Computed values

* Mo₃Re₅ (space group P4/mmm, tetragonal), on the lattice of Mo3Cr5: PBEsol+SOC electronic DOS in a window of about ±0.2 eV centered on the Fermi energy 0.777 states/eV per atom
* Rh₃Cu₅ (space group I-4m2, tetragonal): GGA-PBEsol electronic DOS in a window of about ±0.2 eV centered on the Fermi energy 1.042 states/eV per atom
* HfAlIr₂ (space group Fm-3m, cubic): r2SCAN+rVV10 electronic DOS in a window of about ±0.2 eV centered on the Fermi energy 0.865 states/eV per atom, Fermi velocity averaged over the Fermi surface 3.375 10⁵ m/s
* VRe (space group Imma, orthorhombic): r²SCAN electronic DOS in a window of about ±0.2 eV centered on the Fermi energy 0.490 states/eV per atom, Fermi velocity averaged over the Fermi surface 5.891 10⁵ m/s, GH 152.4 GPa, E_VRH 390.8 GPa, Hill-averaged Poisson ratio 0.282, polycrystalline longitudinal sound velocity 5.941 km s⁻¹
* MgPd5Al4 (space group P4/mmm), -3% biaxial strain in the (100) plane: SCAN electronic DOS in a window of about ±0.2 eV centered on the Fermi energy 0.329 states/eV per atom
* Ga2SSe2 (space group P-3m1), on the lattice of Sb2SSe2: rev-vdW-DF2 electronic DOS in a window of about ±0.2 eV centered on the Fermi energy 0.352 states/eV per atom, elastic tensor component C11 11.70 GPa, elastic tensor component C12 51.41 GPa, elastic tensor component C13 -2.91 GPa, elastic tensor component C33 -2.44 GPa, elastic tensor component C44 4.63 GPa
* Co₃Ru₂Cu₂ (space group C2/m, monoclinic): GGA-PBEsol electronic DOS in a window of about ±0.2 eV centered on the Fermi energy 1.166 states/eV per atom, spin polarisation of the electronic states near the Fermi level -13.39 %, maximum local spin moment 1.298 μB
* Ti₅CuAl₄ (space group P4/mmm, tetragonal): HSE electronic DOS in a window of about ±0.2 eV centered on the Fermi energy 0.464 states/eV per atom
* InGa3N2As2 (space group P3m1): AM05 electronic DOS in a window of about ±0.2 eV centered on the Fermi energy 0.073 states/eV per atom
* C15 NpNi₂: LDA electronic DOS in a window of about ±0.2 eV centered on the Fermi energy 2.141 states/eV per atom, spin polarisation of the electronic states near the Fermi level 59.10 %, maximum local spin moment 2.950 μB
* Sr2CuO2ClI (space group I4mm): r²SCAN electronic DOS in a window of about ±0.2 eV centered on the Fermi energy 0.126 states/eV per atom
* TaNb2S3Se3 (space group P3m1): rev-vdW-DF2 electronic DOS in a window of about ±0.2 eV centered on the Fermi energy 0.593 states/eV per atom